clean (0001) surface of ruthenium, H2 adsorbed on a full inhibitor layer of hexafluoroacetylacetone (enol) (bound by Hhfac → C5HO2F6* + ½ H2; 2.5 per nm²), 1.57 nm² surface unit cell / r2SCAN+rVV10 (remark: the adsorbed molecule has a nearly broken bond) / minimum H(molecule)–Ru(surface) distance 1.72 Å / largest relative increase in intramolecular H–H bond length on adsorption 22 % / Bader charge of the adsorbate -0.03 e